r2SCAN-L predicts that TiCu2Al (P63/mmc) (-0.75% biaxial strain in the (0001) plane) has a calculated VBM–CBM gap of 0.0 eV.
PBEsol+DMFT predicts that HfZrMoSe$_{6}$ (No. 146) has a calculated VBM–CBM gap of 0.0 eV.
HSEsol+SOC gives Ti$_{2}$Au$_{2}$AlGa (No. 115) a calculated VBM–CBM gap of 1.0 eV.
r2SCAN+D3(BJ) predicts that La$_{2}$PbI$_{2}$ (No. 166) (biaxial ε$_{∥}$ = -0.5%, (001) plane) has a calculated VBM–CBM gap of 0.5 eV.
HSE06@PBE predicts that monoclinic GaTe (C2/m) has a calculated VBM–CBM gap of 1.5 eV. In experiments on it, the band gap is 1.8 eV (layered, 0 K).
HSE06 predicts that Au$_{3}$Ag$_{6}$Sn$_{2}$Bi (No. 156) has a calculated VBM–CBM gap of 0.0 eV.
PBEsol gives Zr$_{27}$O$_{49}$ (No. 156) (biaxial ε$_{∥}$ = -0.8%, (11$\bar{2}$0) plane) (remark: doubtful: this method may have relaxed the cell to another structure than the given one) a calculated VBM–CBM gap of 0.0 eV.
r2SCAN predicts that Li4ZrS4 (I-42m) has a calculated VBM–CBM gap of 3.3 eV.
optB88-vdW gives Ga2InB3N6 (P-62m) a calculated VBM–CBM gap of 1.0 eV.
M11 gives Bi3TeS2 (P-3m1) a calculated VBM–CBM gap of 2.9 eV.
HSE06 gives VGeO$_{4}$ (No. 109) a calculated VBM–CBM gap of 2.8 eV.
PBEsol gives orthorhombic-II hafnium dioxide (biaxial ε$_{∥}$ = +3%, (001) plane) a calculated VBM–CBM gap of 3.4 eV. Measurements on unstrained HfO2 (phase not stated) find a band gap of 5.9 eV.
GW (G₀W₀@PBE) gives Sc$_{2}$In$_{2}$P$_{3}$F$_{3}$ (No. 5) (-1.5% axial strain in the [010] direction) a calculated VBM–CBM gap of 1.2 eV.
HSE12s gives Al5Te6 (C2/m) (on the lattice of In5Te6) a calculated VBM–CBM gap of 0.0 eV.
HSE06 gives wurtzite magnesium telluride (-1.5% axial strain in the [11$\bar{2}$0] direction) a calculated VBM–CBM gap of 3.3 eV. In the lab, unstrained MgTe (β, wurtzite, P63mc) shows a band gap of 3.49 eV (direct).
HSE06 predicts that Zn$_{3}$CuO (No. 221) (at the lattice parameters of Ni$_{3}$CuO) has a calculated VBM–CBM gap of 0.0 eV.
revTPSS predicts that LuPt5 (P6/mmm) has a calculated VBM–CBM gap of 0.0 eV.
vdW-DF-cx gives K$_{2}$BaIrO$_{5}$ (No. 71) (biaxial ε$_{∥}$ = +0.5%, (001) plane) a calculated VBM–CBM gap of 0.0 eV.
r2SCAN gives Ag2SiSe3 (Cc) (on the lattice of Ag2SiS3) a calculated VBM–CBM gap of 1.8 eV.
LDA gives Cs2SiF6 (Fm-3m) a calculated VBM–CBM gap of 7.0 eV.
HSE06 predicts that Fe2Al3Ga (Fd-3m) has a calculated VBM–CBM gap of 0.0 eV.
QSGW predicts that BaSrScSbO$_{6}$ (No. 146) has a calculated VBM–CBM gap of 7.1 eV.
HSE06 gives HgZn$_{5}$S$_{5}$Se (No. 156) (uniaxially strained by -2.4% along [0001], zero transverse strain) a calculated VBM–CBM gap of 2.2 eV.
r2SCAN gives Pb3SnSe3Te (Amm2) (remark: doubtful: the gap is so narrow that the bands may be crossed or inverted) a calculated VBM–CBM gap of 0.1 eV.
EV93 predicts that Cs2LiRhF6 (P-3m1) (+1% uniaxial strain along [11-20]) has a calculated VBM–CBM gap of 2.5 eV.
HSE06 predicts that LaNiSb (No. 194) has a calculated VBM–CBM gap of 0.0 eV.
GW (G₀W₀@PBEsol) predicts that PdS$_{2}$O$_{5}$ (No. 15) (biaxial ε$_{∥}$ = +1.2%, (010) plane) has a calculated VBM–CBM gap of 2.5 eV.
GW (G₀W₀@PBE) gives cubic sodium tetraselenoantimonate (No. 217) a calculated VBM–CBM gap of 2.0 eV.
HSE06 gives Mn6CoPtNi4 (Amm2) a calculated VBM–CBM gap of 0.0 eV.
HSE06 predicts that PbB$_{2}$Se$_{4}$ (No. 97) has a calculated VBM–CBM gap of 2.5 eV.
GW (G₀W₀@HSE06) gives Y$_{3}$AlTe$_{6}$ (No. 148) (at p = 2 GPa) a calculated VBM–CBM gap of 1.1 eV.
HSE06 predicts that Bi$_{2}$RuTiO$_{6}$ (No. 12) has a calculated VBM–CBM gap of 0.0 eV.